Formula  Method  Remark  Result
monolayer BiOI on Ti3C2Cl2  r2SCAN+rVV10 with HSE06 band edges  this method failed a lab check: a barrier's change between two contacts, against spectra  electron barrier height -0.194 eV
ErS deposited on Ga2AsSb (001)  r2SCAN with HSE06 band edges  this method failed its lab check; 4f levels left out  electron barrier height -0.24 eV
Ta deposited on InGaAs2 (110)  r2SCAN with HSE06 band edges  this method failed a lab check: a barrier's change between two contacts on one III–V crystal; this method failed a lab check: a barrier's change between two nitrides or other such compounds on Si or Ge  electron barrier height 0.10 eV; hole barrier height 0.42 eV
Pt3Sn (111)/ML Bi2Se3 junction  r2SCAN+rVV10 with HSE06 band edges  this method failed a lab check: a barrier's change between two contacts, against spectra  electron barrier height -0.648 eV